Computed values

At the DFT (r2SCAN) level, a Ga atom (bonded to 5 O; 2.53 Å from the defect) at interstitial H (charge +1; as a hydroxyl; nearest metals Ga at 2.5 Å, Ga at 2.5 Å, Ga at 2.8 Å, Ga at 2.8 Å and In at 3.0 Å) in amorphous In-Ga-Zn-O (In:Ga:Zn = 1:4:1) (remark: such values missed their lab check; a learned potential made the glass) shows a quadrupole coupling C_Q of ⁷¹Ga of -23.8 MHz and a field-gradient asymmetry η of 0.79.

At the transition-state theory with Eckart tunneling on CCSD(T)//ωB97X-D3(BJ) level, the vapor-phase oxidative addition (OA) step Ir(CH₂CHCH₂)(CO)₂ + CH₃OH → IrH(CH₂CHCH₂)(CH₃O)(CO)₂ (remark: the same calculation in ωB97M-V missed its lab check on rates; may be far slower at low pressure; its basis overbinds saddles with such heavy atoms, so the barrier is probably too low) shows a log10 of the rate constant in cm³ molecule⁻¹ s⁻¹ (100 °C, high-pressure limit) of -32.7, a log10 of the rate constant in cm³ molecule⁻¹ s⁻¹ (200 °C, high-pressure limit) of -29.0, a log10 of the rate constant in cm³ molecule⁻¹ s⁻¹ (300 °C, high-pressure limit) of -26.5 and a log10 of the rate constant in cm³ molecule⁻¹ s⁻¹ (400 °C, high-pressure limit) of -24.7.